Calculated properties

r2SCAN molecular dynamics predicts that one impact of a neutral 25 eV Cl atom on NH2- and NH-terminated a-Si3N4 (rearranged structure) (target at 0 K, bombarded at normal incidence, line of incidence 1.12 Å from N (4.2 Å below the surface) and 0.41 Å from Si (5.2 Å below), depth zero at the highest host atom, negative on the vacuum side) (remark: one trajectory, not a mean; a learned potential made the glass) has a distance from the projectile to the nearest atom at 0.8 fs of 2.97 Å, a distance from the projectile to the nearest atom at 6.1 fs of 2.53 Å, a distance from the projectile to the nearest atom at 11.4 fs of 2.17 Å, a distance from the projectile to the nearest atom at 16.8 fs of 2.02 Å, a distance from the projectile to the nearest atom at 22.1 fs of 2.15 Å and a distance from the projectile to the nearest atom at 27.5 fs of 2.36 Å.
r²SCAN gives Sn hopping along the coincidence-site interface of Rh(111) with Si-terminated cubic 3C-SiC(111) (4:3 coincidence cell, rotation angle 30°, SiC strained by 0.7% and 0.7%) (remark: this method missed its lab check; an idealized interface) an energy barrier for migration along [-101] of the pair formed by Sn on a Rh site and a Rh vacancy of 1.77 eV and an energy barrier for migration along [1-21] of the pair formed by Sn on a Rh site and a Rh vacancy of 1.77 eV.
rev-vdW-DF2 predicts that Ti(CH3)Cl3 adsorbed on Al-terminated γ-TiAl(110) precovered with 6.6 C2H5 per nm² (surface cell area 1.37 nm²) (remark: this method missed its lab check on clean surfaces; the surface itself rearranges; an adsorbed state may be short-lived; may include a further rebuilding of the surface) has an adsorption energy E_ads (negative = bound) of -0.47 eV.
HSE06 ΔSCF on r2SCAN+rVV10 geometries predicts that a C atom (bonded to 3 H and Si; one of 2 alike) of intact adsorbed SiMe2(NMe2)2 on hydroxylated anatase TiO2(001), with 4.7 terminal OH per nm² (coverage 0.78 per nm²) (remark: its lab check passed, but had no case like this; the real surface's full reconstruction is left out; at best metastable, as a reacted form is lower) has an E_B(C 1s) (adsorbate-free surface E_vac = 0, calibrated to one experimental line) of 289.25 eV.
LAK on r2SCAN geometries predicts that an O atom (bonded to 3 In and 1 Zn; 3.16 Å from the defect) at an O vacancy holding two H (charge 0; as two H on metals; the missing O was bonded to 2 In and 1 Zn; nearest metals Zn at 2.0 Å, In at 2.2 Å, In at 2.5 Å, Zn at 2.7 Å and In at 3.5 Å) in amorphous InZnO_x (In/Zn = 5/1) (remark: such values missed their lab check; a learned potential made the glass; includes a lasting rearrangement of the glass) has an electric quadrupole coupling constant C_Q of the O-17 nucleus of 3.16 MHz.
HSE06 predicts that a Rh_Al center in luzonite Ga0.75Al0.25As (P-43m, no. 215) (ordered compound, μ_i set to the pure elements) (remark: a hybrid suits this metal reservoir poorly; not checked against measurements) has a formation energy (E_F = E_g/2) of 1.96 eV, a favoured charge state with the Fermi energy at the middle of the band gap of -1 e, a formation energy at the VBM for charge state +2 of 1.46 eV, a formation energy at the VBM for charge state -1 of 2.79 eV and a formation energy at the VBM for charge state -2 of 4.43 eV.
r²SCAN predicts that H_i in a-In-Hf-Zn-O (In:Hf:Zn = 3:1:2) (charge -1 (hydroxyl), O–Hf bond length 2.14 Å, O–In 2.17 and 2.43 Å, H to next O 1.65 Å) (remark: a learned potential made the glass; this method's wavenumbers just missed their lab check) has an O-H stretching frequency in the harmonic approximation of 3025 cm⁻¹, a d_O-H of 0.999 Å and a net Bader charge of H of 0.60 e.
HSE06 on r2SCAN geometries gives the P63mc phase of AlN incorporating 1.3×10²¹ Si atoms per cm³ in place of 2.78% of its Al atoms (neutral-dopant supercell, cell held at the pristine r2SCAN lattice, mirror-only site symmetry, spin-orbit coupling omitted) (remark: not checked against measurements; another form is close in energy, and other methods may prefer it) an energy change from undoped to doped crystal for the lowest majority-spin sublevel of the conduction band minimum of -1.216 eV, a lowest majority-spin CBM sublevel spectral weight of 17 %, a doping-induced shift of the second-lowest majority-spin CBM sublevel of 0.037 eV and a majority-spin spectral weight of the second-lowest split conduction-band-edge level of 79 %.
r2SCAN+rVV10 predicts that La,Y-codoped polar orthorhombic (Pca2_1) HfO2 with La on 3.12% and Y on 3.12% of the cation sites and compensating vacancies on 1.56% of the O sites (zero stress, single Hf30LaYO63 SQS, single domain, axis 1 ∥ long axis, axis 3 ∥ P (fluorite reference)) (remark: not checked against measurements) has an elastic tensor component C44 of 94 GPa, an elastic tensor component C55 of 90 GPa and an elastic tensor component C66 of 126 GPa.
RPBE gives Co (cobalt metal) (P63/mmc, no. 194) ((0001)[1-100] shear superimposed on a constant hydrostatic tensile stress of 2 GPa, other stress components relaxed, stress and strain relative to the hydrostatic state) a true stress in shear at 9.6% strain of 5.06 GPa and a true stress in shear at 10.5% strain of 4.73 GPa.
PBEsol on HSE06 geometries predicts that the C_B–C_N center in hexagonal boron nitride (at the measured lattice, charge -1, spin 1/2, about C2v symmetry, nucleus: B with 3 N at 1.44 to 1.45 Å, 2.49 Å from the atom with the most spin, mean of 2 alike) has a ¹¹B Fermi contact term A_iso of 2.03 MHz, a dipolar hyperfine coupling T of ¹¹B (A∥ = a_iso + 2T) of 2.18 MHz, an e²qQ/h for ¹¹B of 3.17 MHz and a spin density integrated over the atom's Voronoi cell of 0.033 electrons.
rev-vdW-DF2 gives substitutional Ir at the W site 1.2 Å below the Si-terminated (112) surface of tetragonal WSi2 a height of Ir relative to the top atomic plane of the clean surface of -1.41 Å, a shift of Ir from its lattice site of 0.20 Å, a distance between Ir and the closest Si atom of 2.46 Å, a q_Bader(Ir) of -1.38 e and a largest atomic displacement in the host lattice of 0.24 Å.
r2SCAN ΔSCF on r2SCAN+rVV10 geometries predicts that a surface Si atom (bonded to Si and 2 Ge, and to F of the adsorbate; 3.3 Å below the adsorbate-free surface's top heavy atom) beside reacted NF3 (split into FN (on Ge and Si), F (on Si) and F (on Ge)) on Si0.5Ge0.5(100)-(2×1):Cl with one Cl per dimer atom (adsorbate coverage of 0.82 per nm²) (remark: one random arrangement of the alloy; other products may be lower) has an E_B(Si 2p3/2) (adsorbate-free surface E_vac = 0, calibrated to one experimental line) of 106.29 eV, a Si 2p3/2 binding energy shift relative to the substrate peak of 0.98 eV, a Si 2p3/2 CLS in the initial-state approximation, relative to the substrate peak of 0.64 eV and a Si 2p3/2 final-state shift vs. the substrate line of 0.34 eV.
ωB97M-V/C-PCM//B3LYP-D4 with no outer waters and a literature proton hydration energy gives the aqueous equilibrium [Co(C6H6O7)(H2O)3]⁺ ⇌ [Co(C6H5O7)(H2O)3] + H⁺ (ligand, in any protonation state: citrate) (remark: the same calculation in ωB97M-V/SMD missed its lab check; a species may have a lower form) a pKa (25 °C) of -7.9.
r2SCAN+rVV10 gives the reaction Si-O + H2 → Si-H + H-O of one molecule with one Si-O bond in borosilicate glass with an atomic ratio B:Si = 4:15 (modeled as Si30B8O72) (one bond chosen as representative, 1.62 Å long, coordination 4 O at the attacked Si and 2 Si at the leaving O, angle at that O 136°) (remark: barely checked against measurements; the glass is a bond-switching model; probably about 0.2 eV too low, to judge by coupled cluster on molecules) a relative TS energy ΔE_TS (w.r.t. the gas-phase reactant and guest-free glass) of 2.65 eV and a barrier height from the molecule's lowest-energy configuration adjacent to the bond of 2.58 eV.
TASK on r2SCAN+rVV10 geometries gives a shorted capacitor of polar (Pca21) HfO2 (001) between Mo(110) electrodes (8 cation planes thick, bcc Mo strained to fit the film, abrupt single-domain model, polarization counted from cubic fluorite, with 1 O removed for each outermost cation at its top interface, polarized toward the top interface) (remark: not checked against measurements) an out-of-plane electric field E_film (negative if opposed to the polarization P) of -7.4 MV/cm.
RPBE ΔSCF on r2SCAN+rVV10 geometries gives an N atom (bonded to 2 C and Al, and to Rh of the surface; one of 3 alike) of intact adsorbed Al(NMe2)3 on pristine Rh(111) (adsorbate coverage of 1.01 per nm²) (remark: its lab check passed, but had no case like this) a N 1s BE (vs. E_F, one-point calibration to experiment) of 398.61 eV.
r2SCAN+rVV10 predicts that a C atom (in C6H17HfN2O; bonded to 2 H, N and C; C-N 1.49 Å, C-C 1.52 Å) of the adsorbed product of the step O-Hf(NEtMe)3* + H2O → O-Hf(NEtMe)2(OH)* + HNEtMe (earlier: Hf(NEtMe)4 binds at O-H and loses NEtMe as HNEtMe) on amorphous InGaZnO4 with 6.9 OH per nm² (coverage 0.86 per nm²) (remark: one small patch, and a learned potential made the glass; the surface is metastable, as it has a lower form; the product may have lower forms) has a min. C-H bond distance of 1.09 Å, a d_max(C–H) of 1.10 Å and a height above the topmost non-hydrogen atom of the adsorbate-free surface of 1.5 Å.
LAK on r2SCAN geometries predicts that an In atom (bonded to 6 O; 3.95 Å from the defect) at an O vacancy (charge +2; the missing O was bonded to 3 In; nearest metals In at 2.2 Å, In at 2.3 Å, In at 2.4 Å, In at 3.1 Å and In at 3.2 Å) in amorphous In2O3 (remark: such values missed their lab check, which had only other elements; a learned potential made the glass) has a QCC C_Q for In-115 of -197 MHz.
RPBE-D3//r2SCAN+rVV10 gives SiMe4 adsorbed on bare bixbyite Y2O3(111) (coverage 0.52 per nm², intact) (remark: not checked against measurements) an adsorption energy (negative if bound) of -0.76 eV.
PBEsol predicts that the band of the rock of CH3 bonded to O (mixed with the O-C stretch of CH3 bonded to O; 2 modes per cell) at the reacting site after the step Si-H* + Hf(MeCp)2Me(OMe) → Si-Hf(MeCp)2(OMe)* + CH4 on Si(100)-(2×1) with the dangling bond of each dimer atom saturated by H (cell area 1.2 nm²) (remark: not checked against measurements; the product may have lower forms; rough, from few k-points) has a sum of the two in-plane components of the infrared intensity per cell of 370 km/mol.
PBEsol on HSE06 geometries gives Mg on Hf's site next to interstitial H in HfO2 (Pca21) (charge 0, spin 1/2, about C1 symmetry, nucleus: Hf with 7 O at 2.02 to 2.24 Å, 2.24 Å from the atom with the most spin) (remark: this charge is never the stable one; the electron may be partly the host's own; the isotropic part lacks core polarization) a ¹⁷⁷Hf Fermi contact hyperfine interaction of -12.4 MHz and an axial part (A∥ − A_iso)/2 of the ¹⁷⁷Hf hyperfine tensor of 0.05 MHz.
HSE06 on r2SCAN geometries gives an O atom (bonded to 3 In and 1 Zn at 2.03 to 2.34 Å) in amorphous phase of In-Ga-Zn-O with 1:3:6 cation stoichiometry (pristine, quenched model 7) (remark: such values missed their lab check; a learned potential made the glass) an electric quadrupole coupling constant C_Q of the O-17 nucleus of 4.59 MHz.
r²SCAN predicts that the F_C–V_C center in 4H-carborundum (C(k) and C(k) sites, total magnetization 0 μ_B (q = +1) and 1 μ_B (q = 0), metastable structure at q = +1) (remark: such energies were too low in their lab check) has a vertical optical emission energy, conduction band to defect, charge +1 before capture of 0.52 eV, an E_opt (vertical), electron photoionization to the conduction band from charge 0 of 1.62 eV, a vertical emission energy for radiative capture of a hole by the defect in charge state 0 of 0.99 eV and an E_opt (vertical), hole photoionization to the valence band from charge +1 of 2.09 eV.
DD-PBE0 on HSE06 geometries predicts that N on P's site next to a vacancy of Ga in zinc-blende GaP (F-43m) (charge -1, spin 1, about C3v symmetry, nucleus: P with 4 Ga at 2.36 to 2.37 Å, 3.92 Å from the atom with the most spin, mean of 3 alike) has a spin density integrated over the atom's Voronoi cell of 0.032 electrons.
transition-state theory on HSE06-D3(BJ)//r2SCAN+rVV10 predicts that the reaction InCH3(g) + NH2* → NH(InH(CH3))* (insertion in a surface bond) at a surface In atom on otherwise H-terminated InN(0001) (0.75 ML H coverage, H on an adjacent In, 1.30 nm² surface cell) (remark: not checked against measurements; a higher saddle may lie on the way; the path was followed in a higher electronic state; the surface rearranged as it relaxed) has a log10 of the rate constant in s⁻¹ from the adsorbed state at 400 °C of -4.5, a log10 of the rate constant in s⁻¹ from the adsorbed state at 550 °C of -1.3 and a log10 of the rate constant in s⁻¹ from the adsorbed state at 700 °C of 0.9.
TASK on r2SCAN geometries predicts that Al-site-doped AlP (F-43m) with 3.8×10²⁰ Ge atoms per cm³ (1.56% of that sublattice) (periodic dopants in the neutral charge state, lattice vectors of the r2SCAN-relaxed undoped host, spin-orbit effects omitted) (remark: not checked against measurements; dopant states pin the Fermi level, so the carrier count is an estimate) has a shift of the valence band maximum on doping, referenced to the host atomic cores of -0.010 eV, a valence-band-edge spectral weight after doping of 100 %, an atom-projected weight of Ge at the valence band edge E_V of 0.2 %, a valence band edge spin splitting (minority minus majority) of 0.005 eV, a host-core-aligned shift of the conduction band minimum (CBM) with doping of -0.021 eV and an unfolded spectral weight of the conduction band minimum of 99 %.
HISS gives the H-decorated V_As near the interface between Al2O3 and cation-terminated In0.5Ga0.5As(001) (4.9 Å into the In0.5Ga0.5As from interface 1, its upper cation-terminated (001) face against Al2O3) (remark: one site in one model; includes a wider rearrangement of the stack; not checked against measurements) an E_b(H) at constant q = +1 (vs. free H atom, E_b > 0 means bound) of 2.15 eV, an E_b(H) at constant q = 0 (vs. free H atom, E_b > 0 means bound) of 2.91 eV, a H BE w.r.t. isolated atom (Fermi level at In0.5Ga0.5As VB maximum, positive = bound) of 2.89 eV, a BE w.r.t. free H atom (positive = bound, midgap E_F in In0.5Ga0.5As) of 2.47 eV and a H removal energy referenced to the free atom at E_F = E_v + E_g of In0.5Ga0.5As (positive if bound) of 2.68 eV.
ωB97X-D3(BJ) predicts that the gas-phase reaction Hf(CH3O)3Cp + Si(NH2)4 → Hf(NHSi(NH2)3)(CH3O)3 + CpH (second reactant: a molecular model of an amino group; surface modeled: silicon nitride) (remark: the new group bends back onto the metal, which a surface may not allow) has a ΔS of reaction at 1 bar and 298 K of 12.4 J/(mol K).
PBEsol gives Cu_5 on clean monoclinic WO3(001) (best structure from the search, no reaction with the substrate) (remark: the same calculation in r2SCAN+rVV10 missed its lab check) an average adatom–adatom binding energy per atom of the cluster, isolated-adatom reference (positive = attractive) of -0.47 eV, a detachment energy of one atom to an isolated adatom of -0.71 eV, a formation energy per atom relative to the bulk metal of 1.01 eV, an E_b/n relative to isolated gas-phase atoms (positive = bound) of 3.07 eV and an energy to split into supported clusters of 3 and 2 atoms of -0.18 eV.
LAK on r2SCAN geometries gives the P63mc phase of InN incorporating 2.0×10²¹ S atoms per cm³ in place of 6.25% of its N atoms (periodic dopants in the neutral charge state, lattice vectors of the r2SCAN-relaxed undoped host, spin-orbit effects omitted) (remark: not checked against measurements) a Fermi level position above the CBM (pristine host, same electron density, compensating jellium) of 2.031 eV.
rev-vdW-DF2 gives Si2H6* → SiH3SiH2* + H* over Ni-terminated δ-Ni2Si(100) (axes b < a < c) in the presence of 5.7 Cl per nm² (surface cell area 1.05 nm²) (remark: not checked against measurements; the layer rearranges into a higher form than its reference, and a lower one may exist; it may split as it lands; an adsorbate has partly split) a ΔE of reaction with adsorbates at infinite separation of -0.53 eV.